Calculated properties

rhombohedral Ag₆MgF₁₂(31̄2̄1) surface (R3̄)
functional: DFT-r2SCAN
vacuum work function: 6.6 eV